According to HSE06 on r2SCAN+rVV10 geometries, Gd-doped antipolar orthorhombic Pbca HfO₂ with 6.25% Gd on the cation sites and 1.56% charge-compensating O vacancies on the O sites (film constrained in plane to the (111) net of the polar phase, biaxially strained by -3%, own lowest-energy orientation, alloy modeled by one Hf₃₀Gd₂O₆₃ SQS) (remark: not checked against measurements; 4f levels left out) has a highest filled level relative to the polar Pca21 film's (aligned at the anions) of -0.17 eV and a lowest empty level relative to the polar Pca21 film's (aligned at the anions) of 0.59 eV.
At the HSE06 on r2SCAN+rVV10 geometries level, P42/nmc-phase ZrO₂ whose cation sites are 6.25% La and whose O sites are 1.56% vacant, the vacancies compensating the dopant (film constrained in plane to the (001) net of the polar phase, biaxially strained by -2%, own lowest-energy orientation, alloy modeled by one Zr₃₀La₂O₆₃ SQS) (remark: not checked against measurements) shows a highest filled level relative to the polar Pca21 film's (aligned at the anions) of -0.09 eV and a lowest empty level relative to the polar Pca21 film's (aligned at the anions) of 0.52 eV.
According to HSE06 on r2SCAN+rVV10 geometries, the polar Pca2₁ phase of Hf₀.₅Zr₀.₅O₂ with 3.12 cat.% Sr and compensating vacancies on 1.56% of O sites (film constrained in plane to the (111) net of the polar phase, biaxially strained by -2%, own lowest-energy orientation, alloy modeled by one Zr₁₆Hf₁₅SrO₆₃ SQS) (remark: not checked against measurements) has a highest filled level relative to the polar Pca21 film's (aligned at the anions) of 0.00 eV and a lowest empty level relative to the polar Pca21 film's (aligned at the anions) of 0.00 eV.
At the HSE06 on r2SCAN+rVV10 geometries level, Y-doped antipolar orthorhombic Pbca HfO₂ with 6.25% Y on the cation sites and 1.56% charge-compensating O vacancies on the O sites (film constrained in plane to the (001) net of the polar phase, biaxially strained by -1%, own lowest-energy orientation, alloy modeled by one Hf₃₀Y₂O₆₃ SQS) (remark: not checked against measurements) shows a highest filled level relative to the polar Pca21 film's (aligned at the anions) of -0.14 eV and a lowest empty level relative to the polar Pca21 film's (aligned at the anions) of 0.45 eV.
According to HSE06 on r2SCAN+rVV10 geometries, monoclinic Hf₀.₅Zr₀.₅O₂, space group P21/c, doped with magnesium (6.25% of cation sites) and containing 3.12% compensating oxygen vacancies (film constrained in plane to the (001) net of the polar phase, biaxially strained by +2%, own lowest-energy orientation, alloy modeled by one Hf₁₅Zr₁₅Mg₂O₆₂ SQS) (remark: not checked against measurements) has a highest filled level relative to the polar Pca21 film's (aligned at the anions) of -0.01 eV and a lowest empty level relative to the polar Pca21 film's (aligned at the anions) of -0.08 eV.
At the HSE06 on r2SCAN+rVV10 geometries level, polar Pca2₁ Hf₀.₅Zr₀.₅O₂ with cation-site fractions of 6.25% Al and 6.25% Ta (film constrained in plane to the (001) net of the polar phase, biaxially strained by 0%, own lowest-energy orientation, alloy modeled by one Hf₁₄Zr₁₄Al₂Ta₂O₆₄ SQS) (remark: not checked against measurements) shows a highest filled level relative to the polar Pca21 film's (aligned at the anions) of 0.00 eV and a lowest empty level relative to the polar Pca21 film's (aligned at the anions) of 0.00 eV.
According to HSE06 on r2SCAN+rVV10 geometries, the polar Pca2₁ phase of HfO₂ with 6.25 cat.% Ba and compensating vacancies on 3.12% of O sites (film constrained in plane to the (111) net of the polar phase, biaxially strained by +2%, own lowest-energy orientation, alloy modeled by one Hf₃₀Ba₂O₆₂ SQS) (remark: not checked against measurements) has a highest filled level relative to the polar Pca21 film's (aligned at the anions) of 0.00 eV and a lowest empty level relative to the polar Pca21 film's (aligned at the anions) of 0.00 eV.
At the HSE06 on r2SCAN+rVV10 geometries level, (Al,Ta)-codoped HfO₂ in the non-polar Pbcn phase, with Al on 6.25% and Ta on 6.25% of cation sites (film constrained in plane to the (001) net of the polar phase, biaxially strained by -2%, own lowest-energy orientation, alloy modeled by one Hf₂₈Al₂Ta₂O₆₄ SQS) (remark: not checked against measurements) shows a highest filled level relative to the polar Pca21 film's (aligned at the anions) of -0.33 eV and a lowest empty level relative to the polar Pca21 film's (aligned at the anions) of 0.03 eV.
According to HSE06 on r2SCAN+rVV10 geometries, La-doped antipolar orthorhombic Pbca HfO₂ with 6.25% La on the cation sites and 1.56% charge-compensating O vacancies on the O sites (film constrained in plane to the (111) net of the polar phase, biaxially strained by +1%, own lowest-energy orientation, alloy modeled by one Hf₃₀La₂O₆₃ SQS) (remark: not checked against measurements) has a highest filled level relative to the polar Pca21 film's (aligned at the anions) of -0.05 eV and a lowest empty level relative to the polar Pca21 film's (aligned at the anions) of 0.19 eV.
According to HSE06 on r2SCAN+rVV10 geometries, La-doped antipolar orthorhombic Pbca Hf₀.₅Zr₀.₅O₂ with 12.5% La on the cation sites and 3.12% charge-compensating O vacancies on the O sites (film constrained in plane to the (001) net of the polar phase, biaxially strained by 0%, own lowest-energy orientation, alloy modeled by one Hf₁₄Zr₁₄La₄O₆₂ SQS) (remark: not checked against measurements) has a highest filled level relative to the polar Pca21 film's (aligned at the anions) of -0.06 eV and a lowest empty level relative to the polar Pca21 film's (aligned at the anions) of -0.04 eV.
According to HSE06 on r2SCAN+rVV10 geometries, antipolar orthorhombic (Pbca) Hf0.5Zr0.5O2 with Lu on 6.25% of the cation sites and compensating vacancies on 1.56% of the O sites (clamped to the polar phase's (111) plane at -2% biaxial strain, in its own lowest orientation, one quasi-random Hf15Zr15Lu2O63 cell) (remark: not checked against measurements) has a highest filled level relative to the polar Pca21 film's (aligned at the anions) of -0.08 eV and a lowest empty level relative to the polar Pca21 film's (aligned at the anions) of -0.06 eV.
According to HSE06 on r2SCAN+rVV10 geometries, the polar Pca2₁ phase of ZrO₂ with 6.25 cat.% Ga and compensating vacancies on 1.56% of O sites (film constrained in plane to the (001) net of the polar phase, biaxially strained by +3%, own lowest-energy orientation, alloy modeled by one Zr₃₀Ga₂O₆₃ SQS) (remark: not checked against measurements; the polar phase is strongly distorted) has a highest filled level relative to the polar Pca21 film's (aligned at the anions) of -0.03 eV and a lowest empty level relative to the polar Pca21 film's (aligned at the anions) of 0.04 eV.
According to HSE06 on r2SCAN+rVV10 geometries, antipolar orthorhombic (Pbca) ZrO2 with Gd on 12.5% of the cation sites and compensating vacancies on 3.12% of the O sites (clamped to the polar phase's (001) plane at +2% biaxial strain, in its own lowest orientation, one quasi-random Zr28Gd4O62 cell) (remark: not checked against measurements; a more distorted form of the stress-free polar phase is lower; 4f levels left out) has a highest filled level relative to the polar Pca21 film's (aligned at the anions) of -0.07 eV and a lowest empty level relative to the polar Pca21 film's (aligned at the anions) of 0.18 eV.
At the HSE06 on r2SCAN+rVV10 geometries level, P42/nmc-phase Hf₀.₅Zr₀.₅O₂ whose cation sites are 6.25% Er and whose O sites are 1.56% vacant, the vacancies compensating the dopant (film constrained in plane to the (001) net of the polar phase, biaxially strained by +2%, own lowest-energy orientation, alloy modeled by one Hf₁₅Zr₁₅Er₂O₆₃ SQS) (remark: not checked against measurements; the tetragonal cell is distorted, and is tetragonal only on average; 4f levels left out) shows a highest filled level relative to the polar Pca21 film's (aligned at the anions) of -0.07 eV and a lowest empty level relative to the polar Pca21 film's (aligned at the anions) of 0.68 eV.